Pd at the coincidence interface of Ir(111) with O-terminated α-quartz SiO2(0001), one solute atom per 0.83 nm², matched at 13:4 surface cells, rotated by 13.9°, SiO2 strained by -0.4% and -0.4%
functional: r²SCAN
remark: not checked against measurements; an idealized interface, with no sites tried inside the SiO2; the partner has distorted
min E_seg vs. substitutional solute in bulk Ir (E_seg < 0: segregation favored): -0.92 eV

Ti at the Σ9 (114)[1-10] symmetric tilt grain boundary in fcc Ir, substituting for Ir 0.6 Å from the boundary plane, one solute atom per 1.25 nm²
functional: r²SCAN
remark: this method missed its lab check
solute segregation energy, referenced to a substitutional site in bulk Ir (negative values favour segregation): -0.11 eV

Mg at the Ir(111)/α-Al2O3(0001) coincidence interface with Al-terminated α-Al2O3, areal solute density 1/0.77 nm⁻², commensurate 3:1 surface cells, θ = 30°, ε(Al2O3) = -1.1%, -1.1%
functional: r²SCAN
remark: not checked against measurements; an idealized interface, with no sites tried inside the Al2O3; the cell's two interfaces act on each other across the thin layer
min E_seg vs. substitutional solute in bulk Ir (E_seg < 0: segregation favored): -0.56 eV

Ru at the coincidence interface of Ir(111) with β-Si3N4(0001), one solute atom per 1.60 nm², matched at 25:3 surface cells, rotated by 30°, Si3N4 strained by 3.2% and 3.2%
functional: RPBE
remark: not checked against measurements; an idealized interface, with no sites tried inside the Si3N4
min E_seg vs. substitutional solute in bulk Ir (E_seg < 0: segregation favored): -0.06 eV

Ru segregated to the coincidence interface between Ir(111) and TiN(001), areal solute density 1/1.02 nm⁻², commensurate 16:11 surface cells, θ = 4.3°, ε(TiN) = 3.6%, 0.3%
functional: RPBE
remark: not checked against measurements; an idealized interface, with no sites tried inside the TiN
min E_seg vs. substitutional solute in bulk Ir (E_seg < 0: segregation favored): 0.00 eV

Co segregant at the N-terminated Ir(111)/WC-type TaN(0001) coincidence interface, substituting on the most compressed Ir site, one solute atom per 1.02 nm², matched at 16:13 surface cells, rotated by 13.9°, TaN strained by 2.7% and 2.7%
functional: r²SCAN
remark: not checked against measurements; an idealized interface, with no sites tried inside the TaN
solute segregation energy, referenced to a substitutional site in bulk Ir (negative values favour segregation): -0.20 eV